DFT results

- half-Heusler HfCoBi: DFT (LDA) computed smallest direct gap 1.608 eV
- Ge4SSe2Te (space group Pm), +2% biaxial strain in the (001) plane, other dimensions held: GW (G₀W₀@PBE) computed smallest direct gap 1.067 eV